| compound | space group | theory | result |
|---|---|---|---|
| beta-GaS | - | r2SCAN+rVV10 | sum of the elastic compliance constants s11 and s12 at 0 K 6.71 1/TPa; S13 at 0 K -2.33 1/TPa; S33 at 0 K 34.6 1/TPa |
| MgVO3 | Cmcm | r2SCAN+U | S11 at 0 K 5.05 1/TPa; S22 at 0 K 7.00 1/TPa; S33 at 0 K 4.81 1/TPa; S12 at 0 K -2.02 1/TPa; S13 at 0 K -0.02 1/TPa; S23 at 0 K -2.09 1/TPa |
| La3NiInS7 | P63 | r2SCAN | sum of the elastic compliance constants s11 and s12 at 0 K 12.2 1/TPa; S13 at 0 K -6.59 1/TPa; S33 at 0 K 20.2 1/TPa |
| pekovite (SrSi2B2O8) | - | r2SCAN | S11 at 0 K 11.3 1/TPa; S22 at 0 K 6.32 1/TPa; S33 at 0 K 4.98 1/TPa; S12 at 0 K -3.80 1/TPa; S13 at 0 K -0.86 1/TPa; S23 at 0 K -1.21 1/TPa |
| hexagonal La2O2S | P-3m1 | r2SCAN | sum of the elastic compliance constants s11 and s12 at 0 K 5.53 1/TPa; S13 at 0 K -2.36 1/TPa; S33 at 0 K 8.17 1/TPa |
| Ti5B6 | Cmmm | r2SCAN | S11 at 0 K 1.83 1/TPa; S22 at 0 K 2.20 1/TPa; S33 at 0 K 2.58 1/TPa; S12 at 0 K -0.12 1/TPa; S13 at 0 K -0.35 1/TPa; S23 at 0 K -0.54 1/TPa |
| Ti4GeSi7 | I212121 | r2SCAN | S11 at 0 K 3.25 1/TPa; S22 at 0 K 2.67 1/TPa; S33 at 0 K 3.37 1/TPa; S12 at 0 K -0.19 1/TPa; S13 at 0 K -0.14 1/TPa; S23 at 0 K -0.72 1/TPa |
| VSe | P63/mmc | r2SCAN | sum of the elastic compliance constants s11 and s12 at 0 K 8.23 1/TPa; S13 at 0 K -3.71 1/TPa; S33 at 0 K 10.6 1/TPa |
| ScGe | Cmcm | r2SCAN | S11 at 0 K 7.71 1/TPa; S22 at 0 K 4.80 1/TPa; S33 at 0 K 6.94 1/TPa; S12 at 0 K -1.08 1/TPa; S13 at 0 K -3.21 1/TPa; S23 at 0 K -0.17 1/TPa |
| Mn5SiB2 | I4/mcm | r2SCAN | sum of the elastic compliance constants s11 and s12 at 0 K 2.91 1/TPa; S13 at 0 K -1.07 1/TPa; S33 at 0 K 5.21 1/TPa |
| α-Bi | - | r2SCAN+rVV10 | sum of the elastic compliance constants s11 and s12 at 0 K 14.3 1/TPa; S13 at 0 K -10.2 1/TPa; S33 at 0 K 44.7 1/TPa |
| LaZnSn | P63/mmc | r2SCAN | sum of the elastic compliance constants s11 and s12 at 0 K 8.33 1/TPa; S13 at 0 K -4.43 1/TPa; S33 at 0 K 17.4 1/TPa |
| HfNi2Si2 | I4/mmm | r2SCAN | sum of the elastic compliance constants s11 and s12 at 0 K 4.31 1/TPa; S13 at 0 K -2.24 1/TPa; S33 at 0 K 5.74 1/TPa |
| ZnO | - | r2SCAN | sum of the elastic compliance constants s11 and s12 at 0 K 4.52 1/TPa; S13 at 0 K -2.27 1/TPa; S33 at 0 K 6.90 1/TPa |
| Ba3In2O6 | I4/mmm | r2SCAN | sum of the elastic compliance constants s11 and s12 at 0 K 4.82 1/TPa; S13 at 0 K -1.78 1/TPa; S33 at 0 K 7.77 1/TPa |
| orthorhombic perovskite CaZrO3 | - | r2SCAN | S11 at 0 K 4.08 1/TPa; S22 at 0 K 4.02 1/TPa; S33 at 0 K 4.75 1/TPa; S12 at 0 K -0.80 1/TPa; S13 at 0 K -1.50 1/TPa; S23 at 0 K -0.99 1/TPa |
| Nb3B2 | P4/mbm | r2SCAN | sum of the elastic compliance constants s11 and s12 at 0 K 1.87 1/TPa; S13 at 0 K -0.53 1/TPa; S33 at 0 K 2.55 1/TPa |
| stannite Cu2CdGeSe4 | I-42m | r2SCAN | sum of the elastic compliance constants s11 and s12 at 0 K 14.3 1/TPa; S13 at 0 K -9.52 1/TPa; S33 at 0 K 25.5 1/TPa |
| CaZnSn | P63mc | r2SCAN | sum of the elastic compliance constants s11 and s12 at 0 K 7.85 1/TPa; S13 at 0 K -3.11 1/TPa; S33 at 0 K 17.2 1/TPa |
| black P | - | r2SCAN+rVV10 | S11 at 0 K 5.67 1/TPa; S22 at 0 K 21.6 1/TPa; S33 at 0 K 20.2 1/TPa; S12 at 0 K -0.89 1/TPa; S13 at 0 K -4.00 1/TPa; S23 at 0 K 1.56 1/TPa |
| La2ZnO4 | Pnma | r2SCAN | S11 at 0 K 8.34 1/TPa; S22 at 0 K 7.48 1/TPa; S33 at 0 K 11.6 1/TPa; S12 at 0 K -2.48 1/TPa; S13 at 0 K -3.62 1/TPa; S23 at 0 K -2.19 1/TPa |
| CaCdGe | P-62m | r2SCAN | sum of the elastic compliance constants s11 and s12 at 0 K 9.01 1/TPa; S13 at 0 K -2.86 1/TPa; S33 at 0 K 11.8 1/TPa |
| 3R beta-CuSCN | R3m | r2SCAN | sum of the elastic compliance constants s11 and s12 at 0 K 12.9 1/TPa; S13 at 0 K -2.01 1/TPa; S33 at 0 K 5.19 1/TPa |
| Cd2ZnSe3 | Imm2 | r2SCAN+rVV10 | S11 at 0 K 19.4 1/TPa; S22 at 0 K 18.8 1/TPa; S33 at 0 K 32.4 1/TPa; S12 at 0 K 0.49 1/TPa; S13 at 0 K -13.5 1/TPa; S23 at 0 K -13.6 1/TPa |